According to PET-OMat-S (machine-learned potential), SrCaCdP₂ in Cmc2₁ has a ΔEf of -0.94 eV atom⁻¹.

According to r2SCAN0, chalcopyrite-type ZnSnSb₂ (remark: doubtful: the result may owe much to the strain of another method's geometry) has a calculated largest spacing between adjacent energy levels near the Fermi level of 0.409 eV and a calculated electronic gap between occupied and empty levels of 0.409 eV. In experiments on ZnSnSb2 (I-42d), the band gap is 0.4 eV (chalcopyrite, 298 K).

According to PBEsol, a Mg substitutional on Ga (site 2 of 2) in Sc₃In₃Ga₂N₈ in P2/m (1 in 4) has a substitution energy of -0.77 eV.

At the MS-PBEl level, a C substitutional on N in Zr₄PN₂ in Cmcm (1 in 8) (remark: doubtful: it includes the strain energy of another functional's geometry) shows a substitution energy of 1.23 eV.

According to LDA, ScInSi₂O₇ in C2 has a harmonic average of the effective mass of holes over crystal directions of 2.357 mₑ.

According to r²SCAN, a neutral La-on-Zr antisite in LaZr2CrN4 in P21/m (32-atom cell) has a DOS within ~0.4 eV of EF of 0.421 states/eV per atom, a spin polarization near the Fermi level of -5.84 % and a net spin magnetisation per cell of 8.153 μ_B.

At the r2SCAN+SOC level, Hf substituting for La (16-fold site) in La3Ir7Pt2 in C2/m (1 in 9) shows a DOS within ~0.4 eV of EF of 0.757 states/eV per atom.

At the vdW-DF2 level, a neutral interstitial Ar atom in Cr₂GaSe₄ in Fd3̄m (28-atom cell, from the pure elements) (remark: doubtful: it includes the strain energy of another functional's geometry) shows an energy of formation of 3.82 eV.